Calculated properties

crystal & case & functional & remark & quadrupole coupling C_Q of ⁷¹Ga [MHz] \\
\hline
amorphous In-Ga oxide (In:Ga = 1:5) & Ga atom (bonded to 5 O; 3.65 Å from the defect) at an O vacancy with two H 3.9 and 4.1 Å away (charge 0; as two H on metals; the missing O was bonded to 3 Ga; the metals nearest to the vacant site are Ga at 2.1 Å, Ga at 2.1 Å, Ga at 2.8 Å, Ga at 2.9 Å and Ga at 2.9 Å) & HSE06 on r²SCAN geometries & such values missed their lab check; a learned potential made the glass; includes a lasting rearrangement of the glass; the sign means little, as η is near 1 & -11.4 \\